According to r2SCAN on r2SCAN+rVV10 geometries, a Si atom (bonded to 3 H and N; one of 2 alike) of intact adsorbed trisilylamine on clean monoclinic ZrO<sub>2</sub>(-111) slab (adsorbed at a surface density of 0.75 × 10¹⁴ per cm²) (remark: at best metastable, as a reacted form is lower) has a Bader charge of Si (ground state) of 2.73 e, a Bader charge of Si (with the core hole, counting its charge) of 2.02 e, an adsorbate's gain of Bader electrons with the core hole (which overstates the charge transfer) of 0.16 and a range of the initial-state Si 2p3/2 shifts over the like atoms (highest less lowest) of 0.18 eV.
According to r²SCAN, Si on Pd's site in amorphous Pd80Si20 (mean over sites) (remark: a learned potential made the glass) has a Bader charge of Si of 0.94 e, a Bader volume of Si of 10.6 Å³, a magnetic moment of Si of 0 μB and a distance from Si to its nearest atom of 2.35 Å.
At the r2SCAN on r2SCAN+rVV10 geometries level, a surface Si atom (bonded to F, and to 2 F and N of the adsorbate; 0.4 Å below the adsorbate-free surface's top heavy atom) beside reacted NF3 (split into N (on Si) and 3 × F (on Si)) on F–Si(100)(2×1) with one Si–F bond per dimer atom (adsorbed at a surface density of 0.85 × 10¹⁴ per cm²) (remark: other products may be lower) shows a Bader charge of Si (ground state) of 3.21 e and a Bader charge of Si (with the core hole, counting its charge) of 3.42 e.
At the r2SCAN on r2SCAN+rVV10 geometries level, a Si atom (in Cl3Si; bonded to 3 Cl, and to Ru of the surface) of the adsorbed product of the step SiCl4 → SiCl3* + Cl* on bare Ru(0001) (coverage 0.99 per nm²) (remark: the product may have lower forms) shows a Bader charge of Si (ground state) of 1.96 e, a Bader charge of Si (with the core hole, counting its charge) of 1.17 e and an adsorbate's gain of Bader electrons with the core hole (which overstates the charge transfer) of 1.13.
According to r²SCAN, Be<sub>C</sub> in 4H-silicon carbide (4H polytype, charge +4, on the C site with 4 Si at 1.89 Å, atom: Si with 3 C at 1.82 to 1.89 Å and 1 Be at 2.32 Å, 2.1 Å from the defect) has a Bader charge of Si (ground state) of 2.24 e and a change in the Bader charge of Si (from the perfect crystal) of -0.49 e.
According to r²SCAN, the Sn<sub>Ga</sub>-Si<sub>As</sub> associate in zinc-blende gallium(III) arsenide (charge 0, atom: Si with 3 Ga at 2.38 Å and 1 Sn at 2.53 Å, part of the defect) has a Bader charge of Si (ground state) of -0.12 e.
At the r2SCAN on r2SCAN+rVV10 geometries level, a surface Si atom (bonded to 4 Ni and Si, and to Cl of the adsorbate; 0.1 Å above the adsorbate-free surface's top heavy atom; one of 2 alike) beside reacted WCl5 (split into Cl4W (on Ni and Si) and Cl (on Si)) on bare NiSi(010), in the setting Pnma, whose b is the shortest axis (coverage 0.89 per nm²) (remark: the thin slab distorts; the surface is metastable, as it has a lower form; other products may be lower) shows a Bader charge of Si (ground state) of 0.88 e, a Bader charge of Si (with the core hole, counting its charge) of 0.10 e and a range of the initial-state Si 2p3/2 shifts over the like atoms (highest less lowest) of 0.12 eV.
According to r2SCAN on r2SCAN+rVV10 geometries, a surface Si atom (bonded to 3 N, and to I of the adsorbate; 0.4 Å below the adsorbate-free surface's top heavy atom; one of 2 alike) beside intact adsorbed SiH2I2 on bare β-Si3N4(0001) (coverage 0.67 per nm²) (remark: the surface is metastable, as it has a lower form; at best metastable, as a reacted form is lower) has a Bader charge of Si (ground state) of 2.88 e, a Bader charge of Si (with the core hole, counting its charge) of 2.59 e and a range of the initial-state Si 2p3/2 shifts over the like atoms (highest less lowest) of 0.07 eV.